First-principles data

amorphous In-Ga-Zn oxide (In:Ga:Zn = 4:1:1), In atom (bonded to 6 O at 2.06 to 2.58 Å), defect-free, quenched sample 3
functional: LAK on r2SCAN geometries
remark: such values missed their lab check, which had only other elements; a learned potential made the glass
nuclear quadrupole interaction constant C_Q(¹¹⁵In): 244 MHz

amorphous InGaZnO4 of low density (4.75 g/cm³), In atom (bonded to 5 O; 3.99 Å from the defect) at an O vacancy holding one H (charge +1; as H on metal; the missing O was bonded to 1 Ga and 3 Zn; nearest metals Ga at 1.7 Å, Zn at 2.0 Å, Zn at 2.3 Å, Zn at 2.6 Å and Ga at 3.8 Å)
functional: HSE06 on r2SCAN geometries
remark: such values missed their lab check, which had only other elements; a learned potential made the glass
nuclear quadrupole interaction constant C_Q(¹¹⁵In): 254 MHz

amorphous In-Ga-Zn oxide (In:Ga:Zn = 4:2:3), In atom (bonded to 6 O; 2.53 Å from the defect) at interstitial H (charge +1; as a hydroxyl; nearest metals Zn at 2.5 Å, Zn at 2.5 Å, In at 2.5 Å, Ga at 2.8 Å and Ga at 2.8 Å)
functional: r²SCAN
remark: such values missed their lab check, which had only other elements; a learned potential made the glass
nuclear quadrupole interaction constant C_Q(¹¹⁵In): -369 MHz
η (EFG): 0.27

amorphous indium gallium zinc oxide with an atomic ratio of In:Ga:Zn = 5:1:6, In atom (bonded to 5 O at 2.08 to 2.24 Å), pristine, quenched model 1
functional: HSE06 on r2SCAN geometries
remark: such values missed their lab check, which had only other elements; a learned potential made the glass
nuclear quadrupole interaction constant C_Q(¹¹⁵In): -169 MHz